DFT results

Q: What does DFT-r2SCAN give for Al4Rh2LaCa (No. 38)?
A: The N(EF) is 0.40 per eV per atom.

Q: What does DFT-r2SCAN give for Zr6RuPd (I4/mmm)?
A: The N(EF) is 1.00 per eV per atom.

Q: What does DFT-r2SCAN give for Ir3RuSc4 (No. 139)?
A: The N(EF) is 0.29 per eV per atom.

Q: What does DFT-r2SCAN give for Sn3Gd5O (No. 140)?
A: The N(EF) is 0.33 per eV per atom.

Q: What does DFT-r2SCAN give for ZnHf4C2S (No. 187)?
A: The N(EF) is 0.39 per eV per atom.

Task: estimate the DFT-r2SCAN result for Mg13Sc11 (No. 65).
Answer: N(EF) 0.80 per eV per atom

Task: estimate the DFT-r2SCAN result for Ni6AlGe (P4/mmm).
Answer: N(EF) 0.65 per eV per atom

Task: estimate the DFT-r2SCAN result for Y2TiPt4Ga3 (P-4m2).
Answer: N(EF) 0.68 per eV per atom

Task: estimate the DFT-r2SCAN result for Pd6Ca2B (No. 123).
Answer: N(EF) 0.20 per eV per atom

Task: estimate the DFT-r2SCAN result for RuNi3La2 (No. 166).
Answer: N(EF) 0.63 per eV per atom

Q: What does DFT-r2SCAN give for In3Ta4Zr2C3 (No. 15)?
A: The N(EF) is 0.29 per eV per atom.

Task: estimate the DFT-r2SCAN result for La2RhP (Amm2).
Answer: N(EF) 0.18 per eV per atom

Task: estimate the DFT-r2SCAN result for In7Np (No. 225).
Answer: N(EF) 0.53 per eV per atom

Q: What does DFT-r2SCAN give for RuCoCrSi (No. 216)?
A: The N(EF) is 0.49 per eV per atom.

Q: What does r2SCAN+U give for PaCe6O12 (No. 148)?
A: The N(EF) is 0.96 per eV per atom.

Task: estimate the r2SCAN+rVV10 result for CuLa2Sb4 (No. 115).
Answer: N(EF) 0.35 per eV per atom

Q: What does DFT-r2SCAN give for Ni3Sr4C5 (No. 12)?
A: The N(EF) is 0.21 per eV per atom.

Q: What does DFT-r2SCAN give for In2RuCe (No. 63)?
A: The N(EF) is 0.54 per eV per atom.

Task: estimate the DFT-r2SCAN result for Al2CuTi (No. 123).
Answer: N(EF) 0.52 per eV per atom

Task: estimate the DFT-r2SCAN result for Cr4InMnSe8 (No. 216).
Answer: N(EF) 0.39 per eV per atom

Q: What does DFT-r2SCAN give for Mg14NiSn (P-6m2)?
A: The N(EF) is 0.34 per eV per atom.

Task: estimate the DFT-r2SCAN result for AuPd5P2 (No. 71).
Answer: N(EF) 0.39 per eV per atom

Q: What does DFT-r2SCAN give for Al2RhTi3C (No. 227)?
A: The N(EF) is 0.55 per eV per atom.

Q: What does DFT-r2SCAN give for Ba2Mg4SnGe3 (P-4m2)?
A: The N(EF) is 0.20 per eV per atom.